{"formula": "wurtzstannite ZnCu₂GeS₄", "case": "S-site P (P_S) (site 1 of 3), 1 in 16", "xc": "HSE06", "remark": "doubtful: it includes the strain energy of another functional's geometry", "substitution energy E_sub [eV]": 1.8}
{"formula": "AgAu₃La₄", "sg": "Pm", "case": "La-site Ba (Ba_La) (site 4 of 4), 1 in 16", "xc": "MACE-MPA-0 (machine-learned potential)", "substitution energy E_sub [eV]": 0.5}
{"formula": "Zn₃Ni₂Rh", "sg": "P4/mmm", "case": "Ni-site Au (Au_Ni), 1 in 8", "xc": "HSE06", "substitution energy E_sub [eV]": 0.1}
{"formula": "Ga₄IrCa", "sg": "Pmma", "case": "Ga-site Ge (Ge_Ga) (next to 2 Ca, 8 Ga and 2 Ir), 1 in 16", "xc": "HSE06", "substitution energy E_sub [eV]": 0.3}
{"formula": "RbNaPb2As2", "sg": "P3m1", "case": "Bi substituting for Pb (site 2 of 2), 1 in 8", "xc": "r2SCAN+SOC", "remark": "doubtful", "substitution energy E_sub [eV]": 0.7}
{"formula": "CdPd₅P", "sg": "P4/mmm", "case": "P-site Se (Se_P), 1 in 4", "xc": "SevenNet-0 (machine-learned potential)", "substitution energy E_sub [eV]": 1.3}
{"formula": "GaHf₄GeC₂", "sg": "P6̄m2", "case": "C-site F (F_C), 1 in 8", "xc": "HSE06", "substitution energy E_sub [eV]": 0.3}
{"formula": "SnAu₂Ba", "sg": "R3̄m", "case": "Au-site Zn (Zn_Au), 1 in 16", "xc": "r2SCAN+SOC", "remark": "doubtful: it includes the strain energy of another functional's geometry", "substitution energy E_sub [eV]": 0.4}